First-principles data

At the HSE06 hybrid DFT level, Mg4PdPt2 (R-3m) shows a c33 of 139.6 GPa, a c44 of 34.42 GPa, a ν_H of 0.324, a polycrystalline P-wave velocity of 4.189 km s⁻¹, a polycrystalline shear wave velocity of 2.139 km s⁻¹ and a θ_D from elastic constants of 274.4 K. According to HSE06 hybrid DFT, ScAsO3 (R3m) has a c33 of 99.15 GPa, a c44 of 23.29 GPa, a ν_H of 0.341, a polycrystalline P-wave velocity of 5.980 km s⁻¹, a polycrystalline shear wave velocity of 2.939 km s⁻¹ and a θ_D from elastic constants of 402.4 K. At the DFT (PBEsol) level, Ba2MgSe2F2 (#115) (in the Ba2CdSe2F2 lattice) shows a c33 of 58.18 GPa, a c44 of 30.68 GPa, a ν_H of 0.276, a polycrystalline P-wave velocity of 4.019 km s⁻¹, a polycrystalline shear wave velocity of 2.237 km s⁻¹ and a θ_D from elastic constants of 256.3 K. According to DFT-LDA, titanium disulfide (TiS2) (#137) has a c33 of 36.04 GPa, a c44 of 8.64 GPa and a ν_H of 0.300. According to r2SCAN meta-GGA, BeAl2SiN4 (I-42m) has a c33 of 359.4 GPa, a c44 of 211.0 GPa, a ν_H of 0.223, a polycrystalline P-wave velocity of 11.37 km s⁻¹, a polycrystalline shear wave velocity of 6.788 km s⁻¹ and a θ_D from elastic constants of 1060 K. According to HSE06 hybrid DFT, Pd4Ag2AlZn (P4/mmm) has a c33 of 172.3 GPa, a c44 of 75.09 GPa, a ν_H of 0.316, a polycrystalline P-wave velocity of 4.543 km s⁻¹, a polycrystalline shear wave velocity of 2.356 km s⁻¹ and a θ_D from elastic constants of 317.1 K. According to HSE06 hybrid DFT, intermetallic Sc3PtNi2 (#123) has a c33 of 208.2 GPa, a c44 of 49.38 GPa, a ν_H of 0.312, a polycrystalline P-wave velocity of 5.061 km s⁻¹, a polycrystalline shear wave velocity of 2.643 km s⁻¹ and a θ_D from elastic constants of 346.5 K. At the DFT (PBEsol) level, Sc2In3AlN6 (scandium indium aluminum nitride) (#156) shows a c33 of 402.3 GPa, a c44 of 107.5 GPa, a ν_H of 0.250, a polycrystalline P-wave velocity of 7.395 km s⁻¹, a polycrystalline shear wave velocity of 4.269 km s⁻¹ and a θ_D from elastic constants of 626.8 K. At the r2SCAN meta-GGA level, CsK5As2 (cesium potassium arsenide) (#156) (in the CsK5P2 lattice) shows a c33 of 35.29 GPa, a c44 of 5.29 GPa, a ν_H of 0.316, a polycrystalline P-wave velocity of 3.232 km s⁻¹, a polycrystalline shear wave velocity of 1.676 km s⁻¹ and a θ_D from elastic constants of 167.8 K. At the r²SCAN+D3(BJ) level, La2GeBr2 (P-3m1) shows a c33 of 26.07 GPa, a c44 of 19.36 GPa and a ν_H of 0.221. At the r²SCAN+D3(BJ) level, Hf3TiSe8 (hafnium titanium selenide) (#166) shows a c33 of 36.08 GPa, a c44 of 4.41 GPa and a ν_H of 0.276. At the rev-vdW-DF2 level, Ti3S5Te (#157) (in the Hf3S5Te lattice) shows a c33 of 7.22 GPa, a c44 of 6.68 GPa and a ν_H of 0.074. At the DFT (PBEsol) level, hexagonal InGaO3 shows a c33 of 278.1 GPa, a c44 of 92.45 GPa, a ν_H of 0.320, a polycrystalline P-wave velocity of 6.567 km s⁻¹, a polycrystalline shear wave velocity of 3.381 km s⁻¹ and a θ_D from elastic constants of 498.3 K. At the HSE06 hybrid DFT level, Ti2RuC (titanium ruthenium carbide) (#194) shows a c33 of 387.6 GPa, a c44 of 33.92 GPa, a ν_H of 0.350, a polycrystalline P-wave velocity of 6.871 km s⁻¹, a polycrystalline shear wave velocity of 3.304 km s⁻¹ and a θ_D from elastic constants of 477.7 K. At the PBEsol+U+D4 level, Zn2SeO (#115) shows a c33 of 99.61 GPa, a c44 of 34.86 GPa, a ν_H of 0.355, a polycrystalline P-wave velocity of 4.865 km s⁻¹, a polycrystalline shear wave velocity of 2.304 km s⁻¹ and a θ_D from elastic constants of 305.9 K. At the DFT (PBEsol) level, intermetallic LaYBi2 (#123) shows a c33 of 139.7 GPa, a c44 of 17.74 GPa, a ν_H of 0.270, a polycrystalline P-wave velocity of 3.425 km s⁻¹, a polycrystalline shear wave velocity of 1.923 km s⁻¹ and a θ_D from elastic constants of 198.9 K. At the r2SCAN meta-GGA level, Ti2Cu2Co2ZnAl (#115) shows a c33 of 212.8 GPa, a c44 of 101.0 GPa, a ν_H of 0.334, a polycrystalline P-wave velocity of 6.003 km s⁻¹, a polycrystalline shear wave velocity of 2.999 km s⁻¹ and a θ_D from elastic constants of 430.4 K. At the DFT-LDA level, Pt5InGe (platinum indium germanide) (#123) shows a c33 of 312.6 GPa, a c44 of 85.15 GPa, a ν_H of 0.357, a polycrystalline P-wave velocity of 4.403 km s⁻¹, a polycrystalline shear wave velocity of 2.075 km s⁻¹ and a θ_D from elastic constants of 276.5 K. At the r2SCAN meta-GGA level, ScIrAl (P-62m) shows a c33 of 156.2 GPa, a c44 of 53.92 GPa, a ν_H of 0.402, a polycrystalline P-wave velocity of 4.689 km s⁻¹, a polycrystalline shear wave velocity of 1.899 km s⁻¹ and a θ_D from elastic constants of 248.7 K. According to DFT (PBEsol), Li2Ta2SeTe3 (#156) (under 4 GPa) has a c33 of 113.2 GPa, a c44 of 52.41 GPa, a ν_H of 0.244, a polycrystalline P-wave velocity of 4.076 km s⁻¹, a polycrystalline shear wave velocity of 2.372 km s⁻¹ and a θ_D from elastic constants of 290.1 K.